Calculated properties

Within r²SCAN+rVV10, tricalcium dibismuthide (P-3m1) is found to have a ρ_calc of 5.11 g cm⁻³ and a cohesive energy of 3.38 eV atom⁻¹. Y3SBr7 (P3m1) was studied in r²SCAN+rVV10, where its ρ_calc equals 4.00 g cm⁻³, its energy relative to competing phases equals 28 meV per atom and its cohesive energy equals 4.56 eV atom⁻¹. perovskite VMnO3 (Pnma) was studied in r²SCAN, where its ρ_calc equals 4.77 g cm⁻³, its energy relative to competing phases equals 15 meV per atom and its cohesive energy equals 5.67 eV atom⁻¹. ZnPtPdLi (F-43m) was studied in r²SCAN, where its ρ_calc equals 11.60 g cm⁻³, its energy relative to competing phases equals -5 meV per atom, its cohesive energy equals 3.83 eV atom⁻¹ and its N(E_F) equals 0.17 per eV per atom. Within r²SCAN, Cr3GeN (Cmcm) is found to have a ρ_calc of 6.54 g cm⁻³, an energy relative to competing phases of 17 meV per atom, a cohesive energy of 4.16 eV atom⁻¹ and a N(E_F) of 0.61 per eV per atom. CsBaLuTe3 (Cmcm) was studied in PBE, where its ρ_calc equals 4.51 g cm⁻³, its energy relative to competing phases equals 112 meV per atom and its cohesive energy equals 3.71 eV atom⁻¹. Experimentally, LaC2 (I4/mmm) has a density of 5.3 g/cm³ (C11 type, tetragonal). alpha-lanthanum carbide was studied in r²SCAN, where its ρ_calc equals 5.26 g cm⁻³, its energy relative to competing phases equals -24 meV per atom, its cohesive energy equals 6.71 eV atom⁻¹ and its N(E_F) equals 0.33 per eV per atom. Within r²SCAN+rVV10, ordered PBr0.5Cl3.5 (P21) is found to have a ρ_calc of 2.32 g cm⁻³, an energy relative to competing phases of 51 meV per atom and a cohesive energy of 2.52 eV atom⁻¹. Within r²SCAN+U, iron orthotantalate (Cmmm) is found to have a ρ_calc of 7.45 g cm⁻³. HgBF4 (P3m1) was studied in r²SCAN, where its ρ_calc equals 5.85 g cm⁻³ and its cohesive energy equals 4.19 eV atom⁻¹. Within r²SCAN, V6RuOs (Pm-3) is found to have a ρ_calc of 9.25 g cm⁻³, an energy relative to competing phases of 29 meV per atom, a cohesive energy of 5.65 eV atom⁻¹ and a N(E_F) of 0.82 per eV per atom. Sn4IrK (I4/mcm) was studied in r²SCAN, where its ρ_calc equals 6.69 g cm⁻³, its cohesive energy equals 3.73 eV atom⁻¹ and its N(E_F) equals 0.13 per eV per atom. Within r²SCAN, Tl2Pd (I4/mcm) is found to have a ρ_calc of 12.66 g cm⁻³, an energy relative to competing phases of 3 meV per atom, a cohesive energy of 2.92 eV atom⁻¹ and a N(E_F) of 0.40 per eV per atom. Within r²SCAN+U, CoTiAs2O6 (R3) is found to have a ρ_calc of 4.12 g cm⁻³. Within r²SCAN, MgAgKRbF6 (P4mm) is found to have a ρ_calc of 4.15 g cm⁻³, an energy relative to competing phases of 38 meV per atom and a cohesive energy of 3.93 eV atom⁻¹. Within r²SCAN, Cu2NaO2 (Pnma) is found to have a ρ_calc of 5.12 g cm⁻³, an energy relative to competing phases of -34 meV per atom and a cohesive energy of 3.91 eV atom⁻¹. RhCsBr3 (Pm-3m) was studied in r²SCAN, where its ρ_calc equals 5.43 g cm⁻³, its energy relative to competing phases equals 128 meV per atom, its cohesive energy equals 3.02 eV atom⁻¹ and its N(E_F) equals 0.16 per eV per atom. Cr2O3F (Pmc21) was studied in r²SCAN+U, where its ρ_calc equals 4.41 g cm⁻³ and its N(E_F) equals 0.062 per eV per atom. CuCsS2 (Cmcm) (no spin) was studied in r²SCAN, where its ρ_calc equals 3.06 g cm⁻³ and its cohesive energy equals 3.33 eV atom⁻¹. V2DySrO6 (P-1) was studied in r²SCAN+U, where its ρ_calc equals 6.54 g cm⁻³. Within r²SCAN, Sn3Y5 (P63/mcm) is found to have a ρ_calc of 5.80 g cm⁻³, an energy relative to competing phases of -84 meV per atom, a cohesive energy of 4.66 eV atom⁻¹ and a N(E_F) of 0.51 per eV per atom. RePdCl6 (P21/c) was studied in r²SCAN+rVV10, where its ρ_calc equals 4.46 g cm⁻³ and its cohesive energy equals 3.34 eV atom⁻¹. Cs5SeI3 (P63cm) was studied in r²SCAN+rVV10, where its ρ_calc equals 4.01 g cm⁻³ and its cohesive energy equals 2.77 eV atom⁻¹. As measured, KSCN (Pbcm) has a density of 1.89 g/cm³ (293 to 298 K). KSCN (Pbcm) was studied in r²SCAN, where its ρ_calc equals 1.92 g cm⁻³, its energy relative to competing phases equals 34 meV per atom and its cohesive energy equals 4.58 eV atom⁻¹.